Simulation summary

Bi<sub>3</sub>CrSe<sub>6</sub> [P2<sub>1</sub>/m] by r2SCAN+rVV10 -> energy above hull 51 meV/atom, cohesive energy 3.25 eV/atom, density 7.00 g/cm³, formation energy with spin-orbit coupling -0.415 eV/atom